Simulation summary

DFT-r2SCAN predicts that tetragonal Al2 Ge1 Sb4 Zn1(211) in I-42m has a surface energy of 0.63 J/m².
r2SCAN+rVV10 predicts that beta-PbF2(211) has a surface energy of 0.46 J/m².
DFT-r2SCAN gives orthorhombic Cu1 Ga2 Nb2 Zn3(111) in Fmmm a surface energy of 1.95 J/m².
DFT (LDA) predicts that tetragonal Be2 Ca1 Pt2(103) in I4/mmm has a surface energy of 1.66 J/m².
DFT-r2SCAN predicts that cubic Ni1 Sn2(211) in Fm-3m (spin polarisation off) has a surface energy of 0.79 J/m².
DFT-r2SCAN gives monoclinic ordered ZnI2.5Cl0.5(110) in P2_1/m a surface energy of 0.12 J/m².
DFT-r2SCAN predicts that trigonal Mo6 Ti1 V2(11-22) in P-31m has a surface energy of 3.09 J/m².
DFT-r2SCAN predicts that cubic pyrochlore Y2Ge2O7(111) (remark: may be polar) has a surface energy of 1.76 J/m².